Crystal, Symmetry, System, Functional, Remark, Result
water attack on cluster-modeled InP (In(OH)2(H2O)-PH2) with In-P bond rupture in aqueous solution, -, "no additional explicit waters, 1 M etchant, hydrolysis path", PBE0-D3(BJ)/SMD//B3LYP-D4, "this method missed its lab check; the change with temperature is unreliable; the metal has fewer neighbors than in many solids, so may react far more easily than its film; the metal may hold too few waters; ωB97M-V's barriers on metals are below measured ones", per-bond log10 TST rate (rate in s⁻¹) in water alone at T = 80 °C -1.6; per-bond log10 TST rate (rate in s⁻¹) in water alone at T = 160 °C 0.1
cubic Y2O3, -, "N–Ge defect pair (N_O–Ge_Y), q = -1, S = 1/2, 6-fold coordinated Y site with a mean O–Y distance of 2.28 Å, approximate C1 symmetry", PBEsol on HSE06 geometries, this charge is never the stable one, integrated spin density summed over all Ge sites 0.42 electrons; integrated spin density summed over all N sites 0.16 electrons; integrated spin density summed over all O sites 0.36 electrons; integrated spin density summed over all Y sites 0.07 electrons
vapor-phase ligand metathesis of SiBr4 with Al(C2H5)3 giving SiBr3CH2CH3 and Al(C2H5)2Br, -, -, PW6B95-D3(BJ)//ωB97X-D3(BJ), not checked against measurements, enthalpic barrier at 298 K from infinitely separated reactants along the singlet reaction path 59.4 kJ/mol
rutile SnO2, -, "Ag incorporated on the Sn sublattice, charge -1, spin 1, about D2h symmetry, nucleus: Sn with 6 O at 2.02 to 2.08 Å, 3.72 Å from the atom with the most spin, mean of 4 alike", r2SCAN on HSE06 geometries, the isotropic part lacks core polarization, isotropic ¹¹⁹Sn hyperfine coupling constant A_iso -28.7 MHz; anisotropic ¹¹⁹Sn hyperfine coupling constant b (A∥ = a + 2b) -2.78 MHz
single Co adatom on one pseudomorphic layer of Re grown on Ru(0001), -, -, PBEsol, the same calculation in r2SCAN+rVV10 missed its lab check on metal adatoms; the added element's arrangement is assumed, "adatom adsorption energy, E_ads = E(slab+atom) − E(slab) − E(atom) -5.184 eV"
free-standing single-layer hexagonal BN, -, "one impact of a neutral 25 eV F atom, θ = 0°, impact point 0.1 Å from the uppermost B atom, impact parameter 0.10 Å to a top-level B and 1.38 Å to a top-level N, T_s = 0 K, depth positive below the highest host atom, negative above", r2SCAN molecular dynamics, "one trajectory, not a mean", projectile–nearest-atom separation at 0.6 fs 3.06 Å; projectile–nearest-atom separation at 4.5 fs 2.43 Å; projectile–nearest-atom separation at 8.4 fs 1.78 Å; projectile–nearest-atom separation at 12.3 fs 1.12 Å; projectile–nearest-atom separation at 14.7 fs 0.92 Å; projectile–nearest-atom separation at 28.1 fs 2.06 Å
α-cristobalite SiO2(101) slab with 4.9 single Si–OH groups per square nanometer of surface, -, "reaction O-Ga(NMe2)2* + H2O → O-Ga(NMe2)(OH)* + HNMe2 (co-reactant's ligand exchange; following O-H* + Ga(NMe2)3 → O-Ga(NMe2)2* + HNMe2; the grafted Ga is bonded to one O and one OH of the surface), cell area 1.63 nm²", HSE06-D3(BJ)//r2SCAN+rVV10 with a ωB97M-V cluster correction, r2SCAN+rVV10 missed its lab check on barriers; a barrierless path may exist, "ΔE‡ relative to the adsorbed reactants 0.30 eV; TS energy relative to isolated reactants -0.56 eV; backward activation energy from the adsorbed product complex 0.89 eV; overall barrier height including desorption, max(E_j − E_i) over all states i and later states j 1.24 eV"
gaseous Nb(OMe), -, name: methoxoniobium, binary-encounter-Bethe (BEB) theory on G0W0 levels//ωB97X-D3(BJ), not checked against measurements, peak total electron-impact ionisation cross-section 12.2 Å²; electron energy at the peak of the ionisation cross section 66 eV
monoclinic ZrO2, P21/c, "vanadium incorporated on the Zr sublattice, μ_tot(q = 0) = 1 μB, μ_tot(q = -1) = 2 μB", DD-r2SCAN, "the carrier changes its orbital on the way; the host also self-traps holes; such barriers missed their lab check, and real ones can be far lower", Marcus barrier for hole capture in charge state -1 0.34 eV
(2×1)-reconstructed Si(100) surface with each dimer atom capped by a single H, -, "gain peak (mostly the symmetric C-H stretch of CH2 bonded to C and N) in the infrared difference spectrum (after less before, reacting groups only, field normal to the surface, 20 cm-1 line width) of the step Si-H* + Hf(NEtMe)4 → Si-Hf(NEtMe)3* + HNEtMe, 1.2 nm² surface cell", r2SCAN+rVV10, the product may have lower forms, harmonic frequency 2892 1/cm
amorphous In-Ga-Zn-O (In:Ga:Zn = 4:1:1), -, "O atom (bonded to 3 In and 1 Ga; 3.29 Å from the defect) at an O vacancy holding one H (charge +1; as H on metal; the missing O was bonded to 3 In and 1 Zn; nearest metals In at 2.2 Å, In at 2.3 Å, Zn at 2.5 Å, In at 2.6 Å and Ga at 3.3 Å)", r²SCAN, "such values missed their lab check; a learned potential made the glass; the sign means little, as η is near 1", ¹⁷O quadrupolar coupling constant C_Q -2.03 MHz; η_Q 0.96
amorphous In-Zn-O with In:Zn = 1:5, -, "In atom (with a share of the trapped electrons; neighbours O at 2.16, 2.18, 2.18 and 2.29 Å; nearest metal Zn at 2.65 Å; 2.1 Å from the defect) at an O vacancy holding one H (charge -1; as H on metal; the missing O was bonded to 1 In and 3 Zn; nearest metals Zn at 1.6 Å, Zn at 1.9 Å, In at 2.1 Å, Zn at 2.5 Å and Zn at 3.1 Å)", r²SCAN, "a learned potential made the glass; it may ionize in a larger cell; metals trap two of the electrons, and in HSE06 such forms are almost never as stable as charge +1", s-electron gain inside the atomic sphere vs. the same atom with no defect 0.11
amorphous In-Ga-Zn-O (In:Ga:Zn = 1:1:4), -, "O atom (bonded to 2 Ga and 1 Zn at 1.84 to 2.03 Å), quenched, defect-free, sample ID 6", r²SCAN, such values missed their lab check; a learned potential made the glass, ¹⁷O quadrupolar coupling constant C_Q 5.77 MHz; η_Q 0.04
H-terminated Ge(001)-(2×1) except at the reaction site, -, "reaction SiH2Cl2(g) → SiHCl2* + H* (dissociative adsorption; SiHCl2 goes to the Sn atom and H to the Ge atom) at the two atoms of one dimer (bare Ge and bare Sn), 2.56 nm² supercell", transition-state theory on RPBE//r2SCAN+rVV10, r2SCAN+rVV10 missed its lab check on barriers; one fragment hasn't reached its own site; the saddle may be that of another motion; this method's largest rise lies between other states, "log10(rate/s⁻¹) per free site from the gas at 1 Torr, 300 °C -5.5; log10(rate/s⁻¹) per free site from the gas at 1 Torr, 400 °C -4.4; log10(rate/s⁻¹) per free site from the gas at 1 Torr, 500 °C -3.6"
amorphous In-Ga-Zn-O (In:Ga:Zn = 3:2:1), -, "O atom (bonded to 1 In and 2 Ga; 2.66 Å from the defect) at an O vacancy holding two H (charge 0; as two H on metals; the missing O was bonded to 2 In and 1 Ga; nearest metals Ga at 2.0 Å, In at 2.0 Å, In at 2.2 Å, Ga at 3.2 Å and Ga at 3.4 Å)", r²SCAN, not checked against measurements; a learned potential made the glass; with the core hole its sign may differ, O 1s XPS binding energy shift (initial-state approximation) referenced to the mean of all O sites in the defect-free film 0.48 eV; initial-state chemical shift of the O 1s XPS binding energy from the same atom's defect-free value -0.05 eV
amorphous Ga-Zn-O with Ga:Zn = 5:1, -, "O atom (bonded to 2 Ga and 1 Zn; 3.65 Å from the defect) at an O vacancy (charge +2; the missing O was bonded to 2 Ga and 2 Zn; nearest metals Ga at 2.2 Å, Ga at 2.4 Å, Zn at 2.5 Å, Zn at 2.8 Å and Ga at 3.4 Å)", HSE06 on r2SCAN geometries, such values missed their lab check; a learned potential made the glass, ¹⁷O quadrupolar coupling constant C_Q 5.59 MHz
hydroxylated monoclinic HfO2(001) surface (7.6 bridging OH/nm²), -, "surface O atom (bonded to H and 2 Hf; accepting an H bond from O, donating an H bond to O; 0.2 Å below the adsorbate-free surface's top heavy atom) beside reacted hexafluoroacetylacetone (enol) (split into C5HF6O2 (on Hf) and H (on O)), adsorption density 0.95 nm⁻²", r2SCAN ΔSCF on r2SCAN+rVV10 geometries, "its lab check passed, but had no case like this; other products may be lower", "O 1s BE (vs. E_vac of the adsorbate-free surface, one-point calibration to experiment) 536.53 eV; O 1s binding energy shift relative to the substrate peak 1.22 eV; O 1s BE shift from the substrate line (initial-state part only) 0.43 eV; final-state contribution to the O 1s core-level shift relative to the substrate peak 0.79 eV"
3-atom tungsten nucleus on the clean monoclinic WO3(001) surface, -, unreacted adsorbed state, r2SCAN+rVV10, "this method missed its lab check; may include a change of the surface itself; an atom lies within the surface; rests on an intact structure that is metastable against reacting with the surface; the flat form may be barely stable, or a saddle; the flat form isn't level", relative energy of the upright or heaped isomer with respect to the flat-lying isomer -0.12 eV
Ta, Im-3m, Pd at an interstitial site, optB86b-vdW on r2SCAN geometries, not checked against measurements, "dissolution energy of Pd, referenced to bulk Pd 3.53 eV"
gas-phase abstraction Pt(CH3)2(cod) + O → Pt(CH2)(CH3)(cod) + OH, -, "cod: 1,5-cyclooctadiene", PBE0-D3(BJ)//ωB97X-D3(BJ), the same calculation in ωB97M-V missed its lab check on transition metals' reaction enthalpies, heat of reaction ΔH at 298 K -32.4 kJ/mol
"diamond(100)-(2×1), with one H on each dimer atom", -, "etch step (*C)2(*CH)CH + H2O(g) → (*C)2(*CH)C(OH) + H2(g) (H2O replacing H), cell area 1.01 nm²", HSE06-D3(BJ)//r2SCAN+rVV10 with a CCSD(T) cluster correction, not checked against measurements, adsorption energy E_ads before reaction (negative = exothermic) -0.10 eV; ΣE(isolated products) − ΣE(isolated reactants) 0.89 eV; E(adsorbed products) − E(separated reactants) 0.83 eV; desorption energy E_des of the volatile product 0.07 eV
sphalerite-type CdTe, -, Re incorporated on the Cd sublattice, r2SCAN+rVV10, this charge state isn't settled, Bader charge on Re for defect charge state q = +2 0.47 e
Ti diffusion along the coincidence interface of Ir(111) with Ti-terminated TiN(111), -, "surface cell ratio 16:13, misorientation 13.9°, ε1 = 0.8% and ε2 = 0.8% in TiN", RPBE, the same calculation in r2SCAN missed its lab check; an idealized interface, energy penalty for substitutional occupancy by Ti relative to its most stable state there 0.00 eV
RuTi, Pm-3m, "Ga incorporated on the Ti sublattice, rich limits from the elemental reference phases or the onset of spontaneous vacancy formation, neglecting secondary compound phases", PBEsol on r2SCAN geometries, not checked against measurements, dissolution energy of Ga from bulk Ga (Ru-rich) -1.36 eV; dissolution energy of Ga from bulk Ga (Ti-rich) 0.15 eV
bare Cu(111), -, "Cl atom (bonded to C, and to Cu of the surface) of intact adsorbed CH3Cl, coverage 1.14 per nm²", r2SCAN ΔSCF on r2SCAN+rVV10 geometries, -, "Cl 2p3/2 BE (vs. E_F, one-point calibration to experiment) 200.14 eV"
Ir(111) slab with a p(2×2) array of O adatoms in threefold fcc positions (¼ monolayer), -, "Cl atom (bonded to Mo, and to Ir of the surface; one of 2 alike) of intact adsorbed MoCl5, adsorption density 0.98 nm⁻²", RPBE ΔSCF on r2SCAN+rVV10 geometries, "its lab check passed, but had no case like this; may be in another magnetic state; at best metastable, as a reacted form is lower; a bond of the surface opens", "Cl 2p3/2 BE (vs. E_F, one-point calibration to experiment) 197.74 eV"
Be-Si co-doped wurtzite GaN with 25% Be and 25% Si on the cation sites, -, "stress-free, one Ga24Be12Si12N48 SQS, homogeneous ferroelectric reversal along the path through the layered-hexagonal nonpolar reference", r2SCAN+rVV10, -, volume per cation site at the transition state 19.82 Å^3; c/a ratio at the transition state 1.522; computed bandgap energy (at the transition state) 1.8 eV
N on O's site in amorphous Ga-Zn oxide (Ga:Zn = 1:1), -, "at an O site originally bonded to Ga at 1.86 Å, Ga at 1.87 Å, Zn at 1.93 Å", HSE06 (relaxed in HSE06), "a learned potential made the glass; not checked against measurements, and a related check on crystals missed; one site in one model", "ΔE_rxn of O vacancy filling (½N2 reference, charge 0 → -1, E_F = E_C, negative when favored) 0.11 eV; ΔE_rxn of O vacancy filling (½N2 reference, charge +2 → -1, E_F = E_C, negative when favored) -1.22 eV"
the gas-phase protolysis Sc(NH2)2Cl + NH3 → Sc(NH2)3 + HCl, -, -, CCSD(T)//ωB97X-D3(BJ), the same calculation in ωB97M-V missed its lab check on transition metals' reaction enthalpies, heat of reaction ΔH at 298 K 120.1 kJ/mol
Ga vacancy near the pseudomorphic Al0.5Ga0.5N/GaN(0001) interface, -, "Al0.5Ga0.5N side, 4.1 Å from interface 1, adjacent GaN (0001) with Ga polarity, 4 N bonded site", TASK, one site in one model; shallow levels aren't counted, stable charge state at the VBM of GaN 0.00 e; stable defect charge state at E_F = E_C of GaN -3 e
"ZnO (wurtzite), In content 12.5% of cation sites, compensating cation vacancies 6.25% of cation sites", -, "stress-free, one Zn39In6O48 SQS, homogeneous ferroelectric reversal along the path through the layered-hexagonal nonpolar reference", HSE06 on r2SCAN+rVV10 geometries, not checked against measurements, ferroelectric switching barrier 70.3 meV per formula unit
vapor-phase conversion of CuI into Cu(C2H5)I2 via CH3CH2I oxidative addition, -, -, PBE0-D3(BJ)//ωB97X-D3(BJ), "the same calculation in ωB97M-V missed its lab check on transition metals' reaction enthalpies; a species has a lower, rearranged form; the path may end in a higher isomer of the product; a species is a high-lying triplet, not what would really form", heat of reaction ΔH at 298 K 33.2 kJ/mol